CaMg2Sb2 in P-3m1, No. 164 (in the unit cell of CaMg2Bi2) was studied in DFT-r2SCAN, where its Debye temperature (elastic) equals 278.6 K.
Within GFN1-xTB (tight binding), WCo3Si8 in Cmmm, No. 65 (remark: doubtful: it relaxed to a cell whose proportions differ from the given one's by over 8%) is found to have a volume of 14.9 Å^3/atom.